binary-encounter-Bethe (BEB) theory on G0W0 levels//ωB97X-D3(BJ) predicts that gaseous SiClI2 (name: chlorodiiodosilyl radical) (remark: not checked against measurements) has a Maxwell-averaged electron ionisation rate coefficient ⟨σv⟩ at T_e = 2 eV of 8.4e-16 m³/s, a Maxwell-averaged electron ionisation rate coefficient ⟨σv⟩ at T_e = 3 eV of 6.1e-15 m³/s, a Maxwell-averaged electron ionisation rate coefficient ⟨σv⟩ at T_e = 5 eV of 3.5e-14 m³/s and a Maxwell-averaged electron ionisation rate coefficient ⟨σv⟩ at T_e = 10 eV of 1.5e-13 m³/s.
r²SCAN+rVV10 gives the reaction Si-Si + H2S → Si-SH + H-Si of one molecule with one Si-Si bond in a-SiC:H with 42 at.% H (modeled as Si40C44H60) (at one 2.39 Å bond picked for a low product, with the attacked Si bonded to 2 C and 2 Si, and the leaving Si to 1 H, 2 C and 1 Si at angles of 98°, 116° and 116° to the bond, in the product) (remark: the glass is a bond-switching model) a Bader effective charge of the Si being attacked of 1.98 e, an atoms-in-molecules (AIM) net charge of the leaving silicon of 2.72 e, an atoms-in-molecules (AIM) net charge of the molecule's sulfur of -0.63 e and a net atomic charge of the transferred H from Bader analysis of -0.68 e.
ωB97X-D3(BJ) predicts that the product complex of the gas-phase protolysis Rh(Me-amd)(CO)2 + N2H4 → Rh(NH2NH)(CO)2 + HMe-amd (singlet; HMe-amd: N,N'-dimethylacetamidine, Me-amd: N,N'-dimethylacetamidinate) has a H–N distance (bond formed in the reaction) of 1.05 Å and a Mayer bond order of the H–N bond formed in the reaction of 0.87.
rev-vdW-DF2//r²SCAN+rVV10 gives the reaction 1/2 Cl2(g) → Cl(surface) on initially unpassivated cobalt (0001) surface with chlorine adsorbed to an areal density of 4.8 atoms/nm² (0.63 nm² slab cell) (remark: r2SCAN+rVV10 missed its lab check) a cumulative average reaction energy up to this coverage, starting from zero of -2.35 eV and a coverage-averaged reaction energy, 1.6 nm⁻² → this coverage of -2.35 eV.
r2SCAN meta-GGA gives Si on Ga's site with added H near the interface of Si3N4 on the polar faces of GaN (5.9 Å into the GaN from interface 1, the Ga face, (0001), of GaN against Si3N4) (remark: one site in one model; a metastable level in HSE06; the passivant doesn't stay bonded at the defect; the same calculation in HSE06 missed its lab check) a (+2/+1) charge transition level above the VBM of GaN of 2.16 eV and a (+1/0) charge transition level above the VBM of GaN of 1.52 eV.
DFT (PBEsol) gives GaN with dual cation substitution by Zn (16.7%) and Si (16.7%) in the layered-hexagonal (h-BN-type) phase, layers held planar (lattice-matched in plane to wurtzite (0001), biaxially strained by 0%, one SQS supercell (Ga32Zn8Si8N48)) (remark: not checked against measurements) a film energy relative to the wurtzite-type film of 528.7 meV per formula unit.
r2SCAN meta-GGA predicts that a Zn atom (bonded to 4 O; 2.62 Å from the defect) at an O vacancy holding one H (charge +1; as H on metal; the missing O was bonded to 1 In and 2 Zn; nearest metals Zn at 1.8 Å, In at 2.0 Å, Zn at 2.6 Å, Zn at 3.4 Å and Zn at 3.4 Å) in amorphous InGaZnO_x (In/Ga/Zn molar ratio 2/1/3) (remark: such values missed their lab check; a learned potential made the glass) has a ⁶⁷Zn quadrupolar coupling constant C_Q of 26.7 MHz and an electric field gradient asymmetry parameter of 0.83.
a mean-field microkinetic model on rev-vdW-DF2 (worse than guessing on published processes) predicts that thermal ALD of Mo2N on Mo/N-terminated β-Mo2N(001) from Mo(N(CH3)2)4, then (CH3)2NNH2 (doses: 10 Pa for 2 s then 100 Pa for 10 s, with 5 s purges) (remark: this model missed its lab check; the model lacks some of a nitride's states, so a lack of growth may be false; the model has no sink for the precursor's carbon, so any that stays limits growth; saturation is unsure, as dense layers rebuild the surface; no growth of Mo2N, with solid C favoured; that may be false, as this functional puts deposition too far uphill) has a net per-cycle Mo growth at 400 °C of 0.00 atoms/nm² and a net per-cycle N growth at 400 °C of 0.00 atoms/nm².
DFT (PBEsol) predicts that the band of the symmetric C-H stretch of CH2 bonded to C and Mo (one mode per cell) at the reacting site after the step O-MoCl4* + AlEt3 → O-MoEtCl3* + AlEt2Cl (earlier: MoCl5 binds at O-H and loses Cl as HCl) on hydroxylated (101) face of α-cristobalite SiO2 with 4.9 OH nm⁻² present as single silanols (1.6 nm² per periodic cell) (remark: not checked against measurements; another conformer than in r2SCAN+rVV10; the product may have lower forms) has an integrated IR absorption intensity per cell, polarised along the surface normal of 0.2 km/mol.
r²SCAN+rVV10//rev-vdW-DF2 predicts that Al(acac)(CH3)2 adsorbed on Al/Ru-terminated RuAl(110) (acac: acetylacetonate) (remark: the same calculation in rev-vdW-DF2 missed its lab check; the slab's lower magnetic state isn't used) has an E_ad (negative = bound) of -2.68 eV and a formation energy referenced to solid Al and gas-phase CH4, H2O and H2 of 2.69 eV.
HSE06 hybrid DFT predicts that a C dangling bond (backed by three Si) with the C replaced by P, near the interface of Al2O3 on 4H-SiC(0001) (1.1 Å into the 4H-SiC from its (000-1) carbon-face interface with Al2O3 (interface 2)) (remark: one site in one model) has a net spin magnetic moment in charge state 0 of 0.00 μB, a closest-neighbor bond length of the P atom, to Si, charge state 0 of 2.166 Å and a net atomic charge on the P atom from IAO population analysis, charge state 0 of -0.29 e.
DD-r²SCAN gives a nearest-neighbor H_i–Zn_Ga pair in CuAu-type In0.5Ga0.5As (ordered alloy, ground-state structure in each charge state) (remark: not checked against measurements) a relaxation volume ΔV_rel of the 0 charge state of 10.9 Å3, a formation energy sensitivity to equibiaxial tensile strain in the (001) plane for the defect with charge 0, ∂E_form/∂ε of -67 meV/%, a minimum strain derivative of the defect formation energy over orientations, uniaxial tension along [100] of the tetragonal cell, charge state 0 of -49 meV/% and a maximum strain derivative of the defect formation energy over orientations, uniaxial tension along [100] of the tetragonal cell, charge state 0 of -16 meV/%.